DFT results

Compound & System & Method & Remark & Result \\
\hline
amorphous gallium zinc oxide with an atomic Ga:Zn ratio of 2:1 & Ga atom (bonded to 5 O; 3.51 Å from the defect) at interstitial H (charge -1; as a hydroxyl; nearest metals Ga at 2.4 Å, Ga at 2.6 Å, Ga at 2.8 Å, Ga at 2.9 Å and Ga at 3.1 Å) & LAK on r2SCAN geometries & such values missed their lab check; a learned potential made the glass; metals trap two of the electrons & ⁷¹Ga quadrupole coupling constant (C_Q) 20.2 MHz \\
amorphous mixed oxide of indium, gallium and zinc in the atomic proportions 2:1:3 & Ga atom (bonded to 4 O; 2.42 Å from the defect) at interstitial H (charge -1; as a hydroxyl; nearest metals Zn at 2.4 Å, Ga at 2.4 Å, Zn at 2.4 Å, Zn at 2.7 Å and Ga at 3.1 Å) & HSE06 on r2SCAN geometries & such values missed their lab check; a learned potential made the glass; it may ionize in a larger cell; metals trap two of the electrons, and in HSE06 such forms are almost never as stable as charge +1 & ⁷¹Ga quadrupole coupling constant (C_Q) 25.3 MHz \\
amorphous mixed oxide of indium, gallium and zinc in the atomic proportions 2:1:2 & Ga atom (bonded to 5 O; 3.57 Å from the defect) at an O vacancy holding one H (charge +1; as H on metal; the missing O was bonded to 2 In and 1 Ga; nearest metals In at 2.0 Å, Ga at 2.0 Å, In at 2.1 Å, Ga at 3.2 Å and Zn at 3.6 Å) & HSE06 on r2SCAN geometries & such values missed their lab check; a learned potential made the glass; includes a lasting rearrangement of the glass; the sign means little, as η is near 1 & ⁷¹Ga quadrupole coupling constant (C_Q) -17.2 MHz \\
amorphous Ga-Zn oxide (Ga:Zn = 1:5) & Ga atom (with a share of the trapped electrons; neighbours O at 1.87, 1.87 and 1.89 Å; nearest metal Ga at 2.50 Å; 1.58 Å from the defect) at an O vacancy with one H 2.3 Å away (charge -1; as H on metal; the missing O was bonded to 2 Ga and 1 Zn; the metals nearest to the vacant site are Ga at 1.6 Å, Ga at 1.8 Å, Zn at 2.5 Å, Zn at 2.9 Å and Zn at 3.3 Å) & r2SCAN & such values missed their lab check; a learned potential made the glass; metals trap two of the electrons, and in HSE06 such forms are almost never as stable as charge +1 & ⁷¹Ga quadrupole coupling constant (C_Q) -12.1 MHz; EFG asymmetry parameter η 0.45 \\
amorphous mixed oxide of indium, gallium and zinc in the atomic proportions 1:4:1 & Ga atom (bonded to 4 O at 1.82 to 1.90 Å) (the higher in coupling of 2 such), quenched, defect-free, sample ID 7 & HSE06 on r2SCAN geometries & such values missed their lab check; a learned potential made the glass & ⁷¹Ga quadrupole coupling constant (C_Q) 12.8 MHz \\
amorphous mixed oxide of indium, gallium and zinc in the atomic proportions 2:1:1 & Ga atom (bonded to 4 O; 2.78 Å from the defect) at interstitial H (charge -1; as a hydroxyl; nearest metals Zn at 2.4 Å, Zn at 2.4 Å, Ga at 2.8 Å, In at 2.9 Å and Ga at 3.0 Å) & LAK on r2SCAN geometries & such values missed their lab check; a learned potential made the glass; it may ionize in a larger cell; metals trap two of the electrons, and in HSE06 such forms are almost never as stable as charge +1 & ⁷¹Ga quadrupole coupling constant (C_Q) 23.5 MHz \\
amorphous indium gallium oxide with an atomic In:Ga ratio of 1:2 & Ga atom (neighbours O at 1.88, 1.89, 1.93 and 2.16 Å; H at 1.61 Å; nearest metal In at 2.99 Å; 1.61 Å from the defect) at an O vacancy holding two H (charge 0; as two H on metals; the missing O was bonded to 3 Ga; nearest metals Ga at 1.9 Å, Ga at 2.3 Å, Ga at 2.7 Å, Ga at 3.0 Å and Ga at 3.3 Å) & HSE06 on r2SCAN geometries & such values missed their lab check; a learned potential made the glass; includes a lasting rearrangement of the glass & ⁷¹Ga quadrupole coupling constant (C_Q) -18.9 MHz; EFG asymmetry parameter η 0.55 \\
amorphous InGaZnO4 of low density (5.53 g/cm³) & Ga atom (bonded to 4 O; 3.05 Å from the defect) at an O vacancy with one H 4.3 Å away (charge +1; as H on metal; the missing O was bonded to 3 Ga and 1 Zn; the metals nearest to the vacant site are Ga at 2.1 Å, Zn at 2.2 Å, Ga at 2.4 Å, Ga at 2.5 Å and Ga at 3.1 Å) & LAK on r2SCAN geometries & such values missed their lab check; a learned potential made the glass; the structure isn't a minimum in HSE06 & ⁷¹Ga quadrupole coupling constant (C_Q) 14.8 MHz \\
amorphous gallium zinc oxide with an atomic Ga:Zn ratio of 1:1 & Ga atom (bonded to 4 O at 1.78 to 1.92 Å), quenched, defect-free, sample ID 6 & HSE06 on r2SCAN geometries & such values missed their lab check; a learned potential made the glass & ⁷¹Ga quadrupole coupling constant (C_Q) 28.6 MHz \\
amorphous indium gallium oxide with an atomic In:Ga ratio of 3:1 & Ga atom (bonded to 4 O; 3.53 Å from the defect) at an O vacancy (charge 0; the missing O was bonded to 2 In and 1 Ga; nearest metals In at 1.6 Å, Ga at 1.6 Å, In at 2.3 Å, In at 3.2 Å and Ga at 3.5 Å) & r2SCAN & such values missed their lab check; a learned potential made the glass; the sign means little, as η is near 1 & ⁷¹Ga quadrupole coupling constant (C_Q) 10.5 MHz; EFG asymmetry parameter η 0.94 \\
Ga$_2$O$_3$ in the amorphous phase & Ga atom (bonded to 4 O; 3.89 Å from the defect) at interstitial H (charge -1; as H on metal; nearest metals Ga at 1.5 Å, Ga at 2.5 Å, Ga at 2.8 Å, Ga at 3.0 Å and Ga at 3.2 Å) & LAK on r2SCAN geometries & such values missed their lab check; a learned potential made the glass; usually not the lowest form at this charge; includes a lasting rearrangement of the glass & ⁷¹Ga quadrupole coupling constant (C_Q) -25.5 MHz \\
amorphous gallium zinc oxide with an atomic Ga:Zn ratio of 5:1 & Ga atom (bonded to 4 O at 1.83 to 1.88 Å), quenched, defect-free, sample ID 3 & r2SCAN & such values missed their lab check; a learned potential made the glass & ⁷¹Ga quadrupole coupling constant (C_Q) 11.7 MHz; EFG asymmetry parameter η 0.44 \\
amorphous indium gallium oxide with an atomic In:Ga ratio of 1:5 & Ga atom (bonded to 4 O; to 5 O without the defect; 3.65 Å from the defect) at interstitial H (charge -1; as a hydroxyl; nearest metals Ga at 2.4 Å, Ga at 2.6 Å, Ga at 2.7 Å, Ga at 2.7 Å and Ga at 2.8 Å) & r2SCAN & such values missed their lab check; a learned potential made the glass; metals trap two of the electrons, and in HSE06 such forms are almost never as stable as charge +1 & ⁷¹Ga quadrupole coupling constant (C_Q) -18.7 MHz; EFG asymmetry parameter η 0.51 \\
amorphous mixed oxide of indium, gallium and zinc in the atomic proportions 2:3:1 & Ga atom (bonded to 5 O at 1.85 to 2.03 Å), quenched, defect-free, sample ID 3 & r2SCAN & such values missed their lab check; a learned potential made the glass & ⁷¹Ga quadrupole coupling constant (C_Q) 19.7 MHz; EFG asymmetry parameter η 0.60 \\
amorphous mixed oxide of indium, gallium and zinc in the atomic proportions 3:2:1 & Ga atom (bonded to 5 O; 3.93 Å from the defect) at an O vacancy holding one H (charge +1; as H on metal; the missing O was bonded to 2 In and 2 Ga; nearest metals Ga at 1.8 Å, Ga at 2.1 Å, In at 2.5 Å, In at 2.6 Å and In at 3.6 Å) & r2SCAN & such values missed their lab check; a learned potential made the glass & ⁷¹Ga quadrupole coupling constant (C_Q) -6.5 MHz; EFG asymmetry parameter η 0.19 \\
amorphous mixed oxide of indium, gallium and zinc in the atomic proportions 1:1:2 & Ga atom (with a share of the trapped electrons; neighbours O at 1.87, 1.91 and 1.94 Å; nearest metal Zn at 2.46 Å; 1.51 Å from the defect) at an O vacancy with one H 2.1 Å away (charge -1; as H on metal; the missing O was bonded to 1 Ga and 3 Zn; the metals nearest to the vacant site are Ga at 1.5 Å, Zn at 1.7 Å, Zn at 1.8 Å, Zn at 2.0 Å and Zn at 3.3 Å) & LAK on r2SCAN geometries & such values missed their lab check; a learned potential made the glass; it may ionize in a larger cell; metals trap two of the electrons, and in HSE06 such forms are almost never as stable as charge +1; the sign means little, as η is near 1 & ⁷¹Ga quadrupole coupling constant (C_Q) -19.6 MHz; EFG asymmetry parameter η 0.89 \\
amorphous In-Ga-Zn oxide (In:Ga:Zn = 1:2:1) & Ga atom (bonded to 5 O; 3.54 Å from the defect) at interstitial H (charge -1; as a hydroxyl; nearest metals Zn at 2.3 Å, Zn at 2.4 Å, Ga at 2.6 Å, Zn at 2.8 Å and Ga at 3.1 Å) & LAK on r2SCAN geometries & such values missed their lab check; a learned potential made the glass; metals trap two of the electrons, and in HSE06 such forms are almost never as stable as charge +1 & ⁷¹Ga quadrupole coupling constant (C_Q) 19.6 MHz \\
amorphous Ga-Zn oxide (Ga:Zn = 1:2) & Ga atom (bonded to 4 O at 1.84 to 1.95 Å), defect-free, quenched sample 5 & r2SCAN & such values missed their lab check; a learned potential made the glass & ⁷¹Ga quadrupole coupling constant (C_Q) 21.7 MHz; EFG asymmetry parameter η 0.34 \\
amorphous In-Ga-Zn oxide (In:Ga:Zn = 1:3:6) & Ga atom (bonded to 4 O; 3.97 Å from the defect) at an O vacancy (charge 0; the missing O was bonded to 2 Ga and 2 Zn; nearest metals Ga at 1.5 Å, Zn at 1.6 Å, Zn at 2.3 Å, Ga at 2.7 Å and Ga at 3.5 Å) & HSE06 on r2SCAN geometries & such values missed their lab check; a learned potential made the glass & ⁷¹Ga quadrupole coupling constant (C_Q) 15.9 MHz \\
amorphous In-Ga-Zn oxide (In:Ga:Zn = 5:1:3) & Ga atom (bonded to 4 O at 1.84 to 1.88 Å), defect-free, quenched sample 5 & r2SCAN & such values missed their lab check; a learned potential made the glass & ⁷¹Ga quadrupole coupling constant (C_Q) 8.7 MHz; EFG asymmetry parameter η 0.89 \\
amorphous mixed oxide of indium, gallium and zinc in the atomic proportions 4:2:3 & Ga atom (bonded to 4 O and 1 H; to 4 O without the defect; 1.76 Å from the defect) at an O vacancy with one H 3.7 Å away (charge -1; as H on metal; the missing O was bonded to 1 In, 1 Ga and 2 Zn; the metals nearest to the vacant site are Zn at 1.6 Å, In at 2.0 Å, In at 2.2 Å, Zn at 2.3 Å and Ga at 3.0 Å) & HSE06 on r2SCAN geometries & such values missed their lab check; a learned potential made the glass; it may ionize in a larger cell; metals trap two of the electrons, and in HSE06 such forms are almost never as stable as charge +1 & ⁷¹Ga quadrupole coupling constant (C_Q) 10.0 MHz \\
amorphous mixed oxide of indium, gallium and zinc in the atomic proportions 3:1:2 & Ga atom (bonded to 4 O; 3.58 Å from the defect) at an O vacancy with one H 2.0 Å away (charge -1; as H on metal; the missing O was bonded to 3 In; the metals nearest to the vacant site are In at 1.7 Å, In at 1.7 Å, In at 2.2 Å, Ga at 3.6 Å and Ga at 3.6 Å) & LAK on r2SCAN geometries & such values missed their lab check; a learned potential made the glass; metals trap two of the electrons, and in HSE06 such forms are almost never as stable as charge +1 & ⁷¹Ga quadrupole coupling constant (C_Q) -9.5 MHz \\